DFT results

Formula	Symmetry	Case	Theory	Result
ScTaO$_4$ (scandium tantalate)	C2/m	-	r2SCAN	mean Sc-site bond distance (CN = 6) 2.115 Å
C2 Ta2 Ti1	Immm	-	r2SCAN	volume per atom 12.7 Å3/atom
ordered ScSi$_{0.5}$Ge$_{0.5}$Te$_3$	R3	-	HSE06+D3(BJ)	theoretical E$_g$ (direct) 1.516 eV; direction-averaged hole mass m$_h$ (harmonic mean) 0.322 m_0; G$_{VRH}$ 23.67 GPa; modulus of elasticity (Hill average) 57.57 GPa; elastic tensor component C$_{11}$ 88.39 GPa; elastic tensor component C$_{12}$ 18.93 GPa
Ba4Se2BrCl3	Cm	on the lattice of Sr4Se2BrCl3	HISS	theoretical energy gap 4.16 eV
Au1 Co2 Fe2 Ti1	Imm2	-	EAM (force field)	polycrystalline transverse sound velocity 2.652 km s⁻¹; Debye temperature from elastic constants 374.6 K
Ir1 Mo1 Nb1 Ru1	Pmmm	lattice parameters set to NbRuIrCo values	PBEsol	density of states N(E) averaged over approximately E$_F$ ± 0.2 eV 0.895 states/eV per atom; average Fermi velocity 6.082 10⁵ m/s
Cd1 In2 O6 Sn1	R$\bar{3}$	-	mBJ	theoretical energy gap 2.96 eV
Ba2 Ca3 Mg6 Sr1	C2/m	-	HSE06	volume per atom 36.0 Å3/atom